First-principles data

- (100)-oriented Cu5Ni2Pt surface in I4/mmm, No. 139, d_slab = 5.4 Å: hybrid DFT (HSE06) (remark: doubtful: it includes the strain energy of another functional's geometry) surface energy 1.15 J/m2